Calculated properties

According to DFT (PBEsol), rhombohedral Na2MgCuF6 (sodium magnesium copper fluoride) (#146) has a net magnetic moment μ of 0.10 μB/atom.
At the r2SCAN meta-GGA level, orthorhombic Co-Fe compound CoFe5 (#38) (ε_[100] = +2.4%, uniaxial) shows a net magnetic moment μ of 2.42 μB/atom.
According to HSE06 hybrid DFT, hexagonal Pd-Pt-Fe compound PdPtFe6 (#187) has a net magnetic moment μ of 2.45 μB/atom.
At the r²SCAN+D3(BJ) level, trigonal Mo3NbSe5Te3 (#156) shows a net magnetic moment μ of 0.07 μB/atom.
According to r2SCAN meta-GGA, rhombohedral CrHgO2 (chromium mercury oxide) (#166) (in the unit cell of CrZnO2) has a net magnetic moment μ of 0.61 μB/atom.
According to DFT (PBEsol), hexagonal Ni2Mo3O8 (nickel molybdenum oxide) (#186) (ε_[0001] = +1%, uniaxial) (remark: doubtful: a label or description may not fit the structure that was computed) has a net magnetic moment μ of 0.30 μB/atom.
According to DFT (PBEsol), tetragonal BaAg2CuF8 (barium silver copper fluoride) (#82) has a net magnetic moment μ of 0.07 μB/atom.
At the r2SCAN meta-GGA level, cubic KRbU2O6 (potassium rubidium uranium oxide) (#225) shows a net magnetic moment μ of 0.20 μB/atom.
According to r2SCAN meta-GGA, GeCrF6 (R-3m) (on the lattice of GeWF6) has a net magnetic moment μ of 0.50 μB/atom.
According to DFT (PBEsol), tetragonal Y-Fe-Zn compound YFeZn5 (#123) (remark: not the ground state) has a net magnetic moment μ of 0.00 μB/atom.
According to r2SCAN meta-GGA, cubic MnAl (manganese aluminum) (#221) (+2.4% biaxial (001) strain at constant perpendicular cell length) has a net magnetic moment μ of 1.66 μB/atom.
According to vdW-DF-cx, trigonal AgNiRhCl6 (silver nickel rhodium chloride) (#162) (in the unit cell of KNiRhCl6) has a net magnetic moment μ of 0.22 μB/atom.